First-principles data

Task: estimate the Meep, on r2SCAN result for CMoN3NbTa2 in P3m1.
Answer: wire-grid PER at 365 nm 44.3 dB and wire-grid polarizer transmittance at 365 nm 59 %

Task: estimate the Meep, on r2SCAN+rVV10 with the gap of HSE06 result for AlGe4In7Li4Sb4 in P2.
Answer: wire-grid PER at 365 nm 54.0 dB and wire-grid polarizer transmittance at 365 nm 57 %

Task: estimate the Meep, on r2SCAN with the gap of HSE06 result for GeOTm in P-3m1.
Answer: wire-grid PER at 365 nm 43.2 dB and wire-grid polarizer transmittance at 365 nm 57 %

Q: What does Meep, on r2SCAN give for W4Re8Al8Si15Bi4Sb in I4/mmm (gap: HSE06, wavelength: 365, period: 100, width: 30, height: 150)?
A: The wire-grid PER at 365 nm is 35.1 dB and the wire-grid polarizer transmittance at 365 nm is 60 %.

Q: What does Meep, on r2SCAN+U with the gap of HSE06 give for NbO5W in C2/c?
A: The wire-grid PER at 365 nm is 16.0 dB and the wire-grid polarizer transmittance at 365 nm is 74 %.

Q: What does Meep, on r2SCAN give for Al3Bi4In in I-42m?
A: The wire-grid PER at 365 nm is 52.7 dB and the wire-grid polarizer transmittance at 365 nm is 58 %.

Q: What does Meep, on r2SCAN give for In2NZr6 in Fm-3m?
A: The wire-grid PER at 365 nm is 24.9 dB and the wire-grid polarizer transmittance at 365 nm is 66 %.

Task: estimate the Meep, on r2SCAN result for Ti3W2ReSi12 in C222 (gap: HSE06, wavelength: 365, period: 100, width: 30, height: 135).
Answer: wire-grid PER at 365 nm 56.9 dB and wire-grid polarizer transmittance at 365 nm 61 %

Task: estimate the Meep, on r2SCAN result for MoGeSi in P4/nmm.
Answer: wire-grid PER at 365 nm 48.7 dB and wire-grid polarizer transmittance at 365 nm 58 %

Q: What does Meep, on r2SCAN give for MoNbSi6Ta in P2?
A: The wire-grid PER at 365 nm is 60.9 dB and the wire-grid polarizer transmittance at 365 nm is 58 %.

Q: What does Meep, on r2SCAN give for O2SnZr2 in I4/mmm?
A: The wire-grid PER at 365 nm is 28.6 dB and the wire-grid polarizer transmittance at 365 nm is 65 %.

Task: estimate the Meep, on r2SCAN result for As6Ga2In4Sr3 in C2/c.
Answer: wire-grid PER at 365 nm 54.1 dB and wire-grid polarizer transmittance at 365 nm 59 %

Q: What does Meep, on r2SCAN give for HfRhBi in P63mc?
A: The wire-grid PER at 365 nm is 37.5 dB and the wire-grid polarizer transmittance at 365 nm is 64 %.

Q: What does Meep, on r2SCAN give for BW2 in P42/mnm?
A: The wire-grid PER at 365 nm is 31.6 dB and the wire-grid polarizer transmittance at 365 nm is 65 %.

Q: What does an index that was given by hand give for Mo3N2 in R-3m (gap: HSE06, wavelength: 365, period: 100, width: 30, height: 150) (remark: with an index that was given by hand)?
A: The wire-grid PER at 365 nm is 53.1 dB, the wire-grid polarizer transmittance at 365 nm is 59 %, the n_film(365 nm) is 3.84 and the extinction coefficient κ of the film at a wavelength of 365 nm is 2.60.

Task: estimate the Meep, on r2SCAN with the gap of HSE06 result for SrBi2SnS5 in P3m1.
Answer: wire-grid PER at 365 nm 35.4 dB and wire-grid polarizer transmittance at 365 nm 59 %